Calculated properties

Mo(110), with half a layer of O in threefold hollows (2×1), C atom (in C3H8N; bonded to 3 H and N) of reacted Hf(NEtMe)4 (split into C9H24HfN3 (on Mo and O) and C3H8N (on Mo)), coverage 0.55 per nm² by r²SCAN+rVV10 (remark: other products may be lower) → bond length d(C-H) 1.10 Å, bond length d(C-N) 1.46 Å, vertical position with respect to the top non-H surface atom prior to adsorption 1.6 Å